Co17Sc2C2 (C2/m, monoclinic)
functional: DFT-r2SCAN
states at the Fermi level: 0.86 per eV per atom

Pt2Rh4Hf2B (I4/mmm, tetragonal)
functional: DFT-r2SCAN
states at the Fermi level: 0.55 per eV per atom

LaScGe (P4/nmm)
functional: DFT-r2SCAN
states at the Fermi level: 0.59 per eV per atom

Zn4PtMg (F-43m, cubic)
functional: DFT-r2SCAN
states at the Fermi level: 0.091 per eV per atom

AlZn3Zr2 (P6_3/mmc, hexagonal)
functional: DFT-r2SCAN
states at the Fermi level: 0.34 per eV per atom

Zn6Au2Cu (C2/m, monoclinic)
functional: DFT-r2SCAN
states at the Fermi level: 0.22 per eV per atom

Zr2SbP (P6_3/mmc, hexagonal)
functional: DFT-r2SCAN
states at the Fermi level: 0.25 per eV per atom

TaMoGaC (P-3m1)
functional: DFT-r2SCAN
states at the Fermi level: 0.43 per eV per atom

Al4GaRhY (P4/mmm, tetragonal)
functional: DFT-r2SCAN
states at the Fermi level: 0.25 per eV per atom

ScRhSb (Pnma)
functional: DFT-r2SCAN
states at the Fermi level: 0.43 per eV per atom

MnGd3I3 (P2_1/m, monoclinic)
functional: r2SCAN+rVV10
states at the Fermi level: 0.29 per eV per atom

Ga10NiSr3 (Pmmm, orthorhombic)
functional: DFT-r2SCAN
states at the Fermi level: 0.39 per eV per atom